Relaxed structures from a DFT study of Se on P's site at the In core of the 90° Shockley partial in InP (F-43m)

They can include metastable forms and reference structures, such as a clean host or a free molecule. Learned potentials proposed many of the starting structures, and made any amorphous part.

The defect in the dipole's cell (In288P287Se, charge +1), relaxed in r2SCAN:
576
Lattice="20.4103 -20.5032 0.021 22.9027 20.5032 -0.0398 0 0 16.707" pbc="T T T"
P 11.416 -10.668 0.021
P 21.137 -7.264 0.001
P 28.302 -7.263 0.001
In 8.947 -6.377 0.013
In 23.546 -6.399 0
In 30.701 -6.43 0.023
P 30.782 -3.865 0.009
P 37.691 -3.931 -0.001
P 8.842 -3.819 0.012
P 23.696 -3.839 -0.005
In 3.959 -2.983 0.005
In 18.935 -2.99 -0.005
In 1.101 0.425 0.002
In 8.174 0.391 0.038
P 36.876 2.936 -0.008
P 22.075 2.988 -0.011
In 17.401 3.902 -0.009
In 24.493 3.866 -0.013
P 17.441 6.443 0.005
P 24.6 6.42 -0.006
P 31.883 6.361 0.039
In 19.837 7.282 -0.004
In 27.021 7.266 0
In 34.306 7.252 -0.007
P 12.648 9.794 -0.013
P 19.841 9.831 0.003
P 27.052 9.826 -0.006
In 15.044 10.63 0.03
In 22.238 10.693 -0.01
In 29.471 10.682 0.007
P 22.181 13.249 -0.016
P 29.437 13.244 -0.016
In 17.392 14.026 -0.004
In 24.586 14.102 -0.022
In 19.637 17.493 -0.032
P 3.527 -0.445 0.066
In 31.868 3.782 0.113
P 15.005 13.175 0.088
In 14.626 0.594 0.178
In 33.184 -3.087 0.289
P 33.932 -0.616 0.902
In 12.141 0.437 1.404
P 36.004 -0.629 1.742
P 12.751 -3.716 1.921
In 12.672 -6.301 2.026
P 30.053 -0.498 2.006
In 25.394 0.446 1.99
In 40.843 0.448 2.039
Se 11.414 3.042 2.022
In 6.738 3.914 2.034
In 9.042 7.295 2.028
In 23.221 17.509 2.048
P 22.836 20.055 2.046
P 17.621 -17.507 2.088
In 20.03 -16.648 2.094
P 19.909 -14.095 2.092
P 27.07 -14.051 2.068
In 15.029 -13.266 2.097
In 22.313 -13.24 2.091
P 15.036 -10.686 2.092
P 22.283 -10.684 2.087
P 29.447 -10.673 2.076
In 31.858 -9.894 2.088
In 10.215 -9.764 2.115
In 17.463 -9.826 2.093
In 24.68 -9.82 2.089
P 31.844 -7.359 2.093
P 17.518 -7.259 2.097
P 24.72 -7.266 2.086
P 10.231 -7.176 2.101
In 19.945 -6.407 2.091
In 27.118 -6.42 2.085
P 27.228 -3.863 2.076
P 5.218 -3.819 2.105
P 20.102 -3.846 2.096
In 36.514 -3.142 2.102
In 22.527 -2.969 2.079
In 29.623 -3.038 2.094
In 7.64 -2.924 2.142
In 15.284 -2.941 2.055
P 15.925 -0.45 2.122
P 22.953 -0.429 2.058
In 4.771 0.427 2.131
In 18.3 0.422 2.11
P 4.388 2.975 2.071
P 18.511 2.98 2.084
P 25.712 2.992 2.062
In 35.544 3.722 2.079
In 28.166 3.825 2.072
In 20.907 3.855 2.083
In 13.925 3.976 2.06
P 35.507 6.319 2.068
P 21.006 6.41 2.086
P 28.244 6.392 2.081
P 13.833 6.49 2.084
In 30.677 7.24 2.131
In 16.255 7.271 2.095
In 23.408 7.281 2.084
P 16.244 9.811 2.116
P 23.436 9.839 2.082
P 30.706 9.821 2.095
In 18.639 10.663 2.094
In 25.847 10.697 2.081
P 18.584 13.213 2.094
P 25.81 13.258 2.071
In 20.97 14.085 2.076
In 28.225 14.123 2.076
P 20.834 16.64 2.057
In 34.225 -6.538 2.223
P 7.228 -0.382 2.253
P 33.034 2.885 2.251
P 34.165 -4.001 2.41
In 32.354 0.417 2.652
P 12.319 -0.418 3.848
In 28.833 0.429 4.038
In 37.082 0.428 3.992
P 13.86 -7.182 4.147
In 11.638 -2.896 4.083
P 26.449 -0.44 4.13
P 39.561 -0.438 4.056
P 14.932 2.959 4.143
P 36.848 2.971 4.149
P 7.855 3.095 4.141
In 39.286 3.839 4.13
P 10.255 6.532 4.126
P 24.434 16.646 4.141
In 19.637 17.526 4.133
P 21.224 -17.521 4.18
In 23.62 -16.659 4.183
P 16.274 -14.104 4.179
P 23.501 -14.107 4.18
In 18.694 -13.247 4.179
In 25.89 -13.244 4.18
P 11.421 -10.679 4.193
P 18.676 -10.687 4.176
P 25.851 -10.696 4.176
In 28.245 -9.867 4.171
In 13.833 -9.768 4.17
In 21.089 -9.832 4.177
P 21.14 -7.274 4.174
P 28.248 -7.328 4.175
In 30.66 -6.591 4.188
In 16.312 -6.369 4.18
In 23.544 -6.404 4.172
In 9.028 -6.242 4.193
P 30.641 -4.068 4.166
P 37.702 -3.903 4.204
P 16.434 -3.803 4.188
P 23.688 -3.848 4.166
P 9.062 -3.632 4.198
In 3.934 -2.994 4.184
In 18.904 -2.97 4.177
In 26.093 -2.986 4.162
P 3.532 -0.45 4.175
P 19.372 -0.438 4.237
In 1.127 0.431 4.15
In 14.722 0.38 4.194
In 21.803 0.435 4.177
P 29.359 2.948 4.183
P 22.091 2.987 4.165
In 17.33 3.833 4.169
In 24.509 3.857 4.154
P 17.409 6.39 4.182
P 24.618 6.419 4.164
P 31.88 6.352 4.243
In 34.31 7.237 4.163
In 12.666 7.305 4.187
In 19.808 7.251 4.173
In 27.037 7.281 4.166
P 12.643 9.837 4.176
P 19.828 9.805 4.178
P 27.08 9.85 4.164
In 15.054 10.621 4.214
In 22.224 10.677 4.171
In 29.502 10.731 4.174
P 22.173 13.233 4.163
P 29.508 13.314 4.158
In 17.395 14.045 4.189
In 24.575 14.091 4.157
In 31.851 3.774 4.333
In 10.18 4.027 4.271
P 15.026 13.157 4.265
In 8.346 0.573 4.382
In 32.927 -3.124 4.49
P 32.254 -0.635 5.128
In 10.827 0.582 5.644
P 30.176 -0.632 5.949
P 36.121 -0.502 6.137
In 40.815 0.433 6.146
In 29.584 -3.125 6.24
In 25.365 0.46 6.247
P 11.445 3.023 6.196
In 20.898 3.841 6.25
In 13.829 3.875 6.237
In 28.132 3.856 6.244
P 13.841 6.423 6.248
In 9.052 7.301 6.244
P 25.801 13.241 6.243
In 20.972 14.094 6.248
In 28.215 14.101 6.24
P 20.831 16.652 6.225
In 23.219 17.521 6.227
P 22.845 20.071 6.193
P 17.598 -17.518 6.261
In 20.015 -16.662 6.267
P 19.899 -14.105 6.27
P 27.079 -14.066 6.277
In 22.306 -13.251 6.27
In 15.071 -13.222 6.267
P 15.052 -10.655 6.254
P 22.276 -10.693 6.268
P 29.447 -10.665 6.265
In 31.854 -9.871 6.293
In 10.217 -9.768 6.28
In 17.478 -9.815 6.263
In 24.672 -9.828 6.263
P 17.53 -7.255 6.254
P 24.706 -7.276 6.264
P 31.845 -7.333 6.3
P 10.231 -7.18 6.277
In 19.954 -6.406 6.261
In 27.108 -6.449 6.266
In 12.67 -6.303 6.26
P 20.108 -3.851 6.254
P 27.191 -3.896 6.262
P 5.198 -3.848 6.262
P 12.742 -3.715 6.263
In 22.531 -2.978 6.257
In 36.506 -3.048 6.276
In 7.607 -2.927 6.265
In 15.25 -2.92 6.299
P 6.984 -0.437 6.317
P 22.96 -0.44 6.263
In 4.614 0.42 6.298
In 18.129 0.427 6.308
P 4.372 2.979 6.258
P 18.49 2.974 6.259
P 25.693 3.004 6.254
In 35.637 3.845 6.279
In 6.737 3.887 6.271
P 21.001 6.4 6.259
P 28.234 6.415 6.262
P 35.556 6.405 6.253
In 16.241 7.252 6.275
In 23.406 7.267 6.251
In 30.664 7.267 6.307
P 16.243 9.798 6.299
P 23.434 9.827 6.256
P 30.701 9.84 6.27
In 18.638 10.65 6.267
In 25.845 10.681 6.252
P 18.593 13.2 6.267
In 34.237 -6.527 6.369
P 15.665 -0.381 6.416
P 33.218 2.94 6.432
P 34.19 -3.985 6.487
In 33.843 0.465 6.824
P 10.572 -0.44 8.02
In 29.133 0.436 8.192
In 37.359 0.404 8.169
In 13.842 -9.801 8.35
P 13.894 -7.23 8.323
In 16.335 -6.399 8.348
P 16.487 -3.845 8.343
P 23.697 -3.839 8.349
In 18.933 -2.989 8.349
In 26.103 -2.96 8.343
In 11.268 -2.912 8.254
P 19.369 -0.455 8.344
P 39.744 -0.454 8.28
P 26.647 -0.433 8.26
In 21.774 0.44 8.329
P 36.876 2.936 8.346
P 7.932 2.979 8.325
P 22.076 2.988 8.343
P 29.393 2.977 8.311
P 15.008 3.104 8.337
In 10.288 3.894 8.293
In 24.493 3.866 8.34
In 39.29 3.853 8.324
P 10.255 6.44 8.305
P 24.601 6.42 8.347
In 12.654 7.256 8.335
In 34.306 7.252 8.346
P 12.649 9.794 8.342
P 27.053 9.827 8.347
In 22.239 10.694 8.344
P 29.439 13.246 8.338
P 22.182 13.251 8.338
In 24.587 14.103 8.332
P 24.452 16.659 8.314
In 19.637 17.493 8.322
P 21.214 -17.523 8.357
In 23.608 -16.658 8.364
P 16.278 -14.091 8.36
P 23.507 -14.1 8.358
In 18.698 -13.238 8.36
In 25.888 -13.201 8.351
P 11.416 -10.667 8.374
P 18.674 -10.677 8.356
P 25.871 -10.653 8.351
In 21.088 -9.824 8.356
In 28.272 -9.814 8.354
P 21.138 -7.264 8.355
P 28.302 -7.262 8.357
In 8.949 -6.371 8.368
In 23.546 -6.4 8.354
In 30.702 -6.429 8.378
P 30.782 -3.864 8.363
P 37.691 -3.93 8.353
P 8.85 -3.814 8.366
In 3.96 -2.982 8.359
P 3.527 -0.444 8.42
In 1.102 0.425 8.355
In 8.183 0.401 8.387
In 17.384 3.902 8.35
P 17.446 6.444 8.36
P 31.883 6.361 8.392
In 19.839 7.284 8.35
In 27.021 7.266 8.353
P 19.843 9.833 8.357
In 15.044 10.63 8.388
In 29.472 10.684 8.36
P 15.006 13.176 8.442
In 17.392 14.027 8.35
In 14.551 0.59 8.546
In 31.868 3.782 8.467
In 33.184 -3.086 8.643
P 33.932 -0.616 9.256
In 12.06 0.586 9.806
P 36.005 -0.629 10.096
P 12.754 -3.722 10.274
In 25.393 0.446 10.343
P 17.621 -17.507 10.442
In 20.031 -16.648 10.447
P 19.91 -14.095 10.445
P 27.081 -14.062 10.422
In 22.315 -13.241 10.445
P 15.035 -10.687 10.444
P 22.284 -10.685 10.441
P 29.449 -10.681 10.433
In 31.857 -9.895 10.443
In 17.462 -9.826 10.447
In 24.682 -9.822 10.443
P 31.844 -7.359 10.447
P 17.518 -7.259 10.45
P 24.72 -7.267 10.44
In 19.944 -6.407 10.444
In 27.118 -6.42 10.441
In 12.672 -6.302 10.379
P 27.228 -3.863 10.43
P 20.101 -3.846 10.448
In 22.526 -2.969 10.432
In 29.623 -3.039 10.448
In 15.28 -2.932 10.408
P 30.053 -0.498 10.36
P 22.953 -0.429 10.409
In 40.844 0.448 10.392
P 4.389 2.974 10.424
P 11.433 3.03 10.369
P 18.512 2.98 10.435
P 25.711 2.993 10.415
In 35.544 3.722 10.433
In 28.166 3.825 10.426
In 6.749 3.895 10.386
In 13.791 3.943 10.399
In 20.906 3.854 10.436
P 35.507 6.318 10.421
P 21.009 6.41 10.439
P 28.244 6.392 10.435
P 13.844 6.475 10.436
In 9.061 7.281 10.387
In 16.25 7.267 10.447
In 23.409 7.281 10.438
P 23.437 9.839 10.435
P 30.706 9.821 10.449
In 18.638 10.664 10.447
In 25.848 10.698 10.435
P 18.585 13.215 10.448
P 25.811 13.259 10.424
In 20.971 14.086 10.429
In 28.226 14.124 10.429
P 20.835 16.641 10.411
In 23.222 17.509 10.402
P 22.837 20.056 10.4
In 15.029 -13.266 10.45
In 10.214 -9.765 10.468
P 10.23 -7.177 10.454
P 5.22 -3.818 10.458
In 36.514 -3.141 10.456
In 7.642 -2.921 10.492
P 15.911 -0.444 10.466
In 4.776 0.428 10.483
In 18.285 0.423 10.458
In 30.677 7.24 10.485
P 16.247 9.809 10.47
In 34.225 -6.538 10.577
P 7.231 -0.381 10.602
P 33.034 2.884 10.604
P 34.165 -4.001 10.764
In 32.354 0.417 11.006
P 12.324 -0.428 12.197
In 37.082 0.427 12.345
In 11.642 -2.895 12.432
P 39.561 -0.438 12.409
In 28.833 0.429 12.391
P 21.224 -17.521 12.534
In 23.622 -16.661 12.535
P 16.274 -14.105 12.532
P 23.504 -14.108 12.533
In 25.896 -13.251 12.526
In 18.694 -13.248 12.531
P 11.42 -10.68 12.547
P 18.676 -10.688 12.53
P 25.852 -10.7 12.529
In 28.247 -9.871 12.522
In 13.833 -9.77 12.523
In 21.088 -9.832 12.529
P 21.14 -7.274 12.527
P 28.248 -7.331 12.529
P 13.861 -7.185 12.5
In 30.66 -6.592 12.541
In 16.312 -6.37 12.533
In 23.544 -6.404 12.525
In 9.028 -6.242 12.545
P 30.641 -4.069 12.52
P 16.433 -3.805 12.539
P 23.688 -3.848 12.519
P 9.064 -3.634 12.55
In 3.934 -2.994 12.536
In 18.902 -2.97 12.529
In 26.092 -2.985 12.515
P 3.535 -0.45 12.527
P 26.449 -0.439 12.483
In 1.13 0.432 12.504
In 14.718 0.397 12.538
In 21.802 0.436 12.528
P 29.358 2.948 12.537
P 14.93 2.97 12.47
P 22.091 2.987 12.518
P 36.848 2.97 12.502
P 7.875 3.104 12.498
In 17.32 3.833 12.512
In 39.287 3.839 12.483
In 10.264 3.936 12.455
In 24.509 3.858 12.508
P 17.412 6.39 12.532
P 24.618 6.419 12.518
P 10.258 6.477 12.476
In 34.309 7.236 12.516
In 12.652 7.295 12.516
In 19.809 7.251 12.525
In 27.037 7.281 12.519
P 12.641 9.831 12.528
P 19.829 9.806 12.53
P 27.08 9.85 12.518
In 22.224 10.677 12.524
In 29.502 10.731 12.528
P 22.173 13.234 12.517
P 29.508 13.313 12.511
In 17.394 14.044 12.542
In 24.575 14.092 12.51
P 24.434 16.647 12.495
In 19.637 17.526 12.487
P 37.702 -3.904 12.558
P 19.372 -0.439 12.582
P 31.879 6.352 12.596
In 15.052 10.617 12.564
P 15.026 13.154 12.619
In 8.341 0.584 12.73
In 31.851 3.773 12.686
In 32.927 -3.124 12.843
P 32.254 -0.636 13.482
In 10.83 0.565 13.979
P 30.176 -0.632 14.303
P 36.121 -0.502 14.49
In 40.815 0.432 14.5
P 11.45 3.014 14.513
P 22.846 20.071 14.546
P 17.598 -17.518 14.615
In 20.015 -16.662 14.62
P 19.899 -14.105 14.623
P 27.08 -14.067 14.63
In 22.305 -13.251 14.621
In 15.071 -13.222 14.621
P 15.052 -10.656 14.608
P 22.275 -10.693 14.621
P 29.449 -10.677 14.616
In 31.853 -9.874 14.64
In 10.217 -9.77 14.633
In 17.478 -9.816 14.616
In 24.672 -9.828 14.612
P 17.53 -7.256 14.607
P 24.706 -7.276 14.616
P 10.23 -7.182 14.63
In 19.954 -6.406 14.614
In 27.107 -6.449 14.618
In 12.671 -6.309 14.612
P 20.108 -3.851 14.607
P 27.191 -3.896 14.615
P 5.197 -3.848 14.615
P 12.742 -3.722 14.614
In 29.583 -3.125 14.593
In 22.531 -2.978 14.61
In 36.506 -3.049 14.63
In 7.607 -2.93 14.612
P 22.959 -0.44 14.615
In 25.365 0.46 14.6
P 4.373 2.977 14.612
P 18.49 2.974 14.604
P 25.692 3.004 14.607
In 20.899 3.841 14.602
In 35.637 3.845 14.632
In 6.737 3.887 14.604
In 13.827 3.876 14.555
In 28.131 3.856 14.598
P 13.84 6.423 14.586
P 21.001 6.4 14.612
P 28.233 6.415 14.616
P 35.556 6.405 14.607
In 9.058 7.285 14.567
In 16.24 7.251 14.62
In 23.406 7.267 14.605
P 23.433 9.826 14.609
P 30.701 9.839 14.623
In 18.637 10.649 14.618
In 25.845 10.681 14.605
P 18.592 13.199 14.62
P 25.8 13.241 14.596
In 20.971 14.093 14.601
In 28.215 14.101 14.592
P 20.831 16.652 14.579
In 23.219 17.521 14.58
P 31.844 -7.336 14.654
In 34.236 -6.529 14.721
In 15.251 -2.926 14.651
P 6.987 -0.438 14.669
In 4.615 0.419 14.651
In 18.142 0.427 14.654
In 30.664 7.266 14.66
P 16.243 9.797 14.65
P 34.189 -3.986 14.84
P 15.679 -0.387 14.751
P 33.218 2.94 14.785
In 33.843 0.465 15.177
P 10.559 -0.452 16.36
In 29.132 0.436 16.545
In 37.358 0.404 16.523
In 10.218 3.938 16.498
In 11.26 -2.935 16.598
P 39.743 -0.455 16.633
P 26.647 -0.433 16.614
P 21.213 -17.523 16.711
In 23.607 -16.658 16.716
P 16.278 -14.091 16.714
P 23.505 -14.1 16.71
In 18.698 -13.238 16.713
In 25.882 -13.196 16.696
P 18.674 -10.677 16.71
P 25.87 -10.65 16.703
In 13.842 -9.802 16.704
In 21.088 -9.824 16.708
In 28.271 -9.815 16.699
P 13.894 -7.23 16.678
In 16.336 -6.401 16.701
P 16.488 -3.846 16.696
In 26.103 -2.96 16.696
P 19.372 -0.455 16.697
In 21.777 0.439 16.682
P 7.913 2.971 16.684
P 29.393 2.977 16.665
P 15.009 3.108 16.669
In 39.289 3.853 16.677
P 10.257 6.458 16.661
In 12.664 7.258 16.667
P 24.451 16.659 16.668
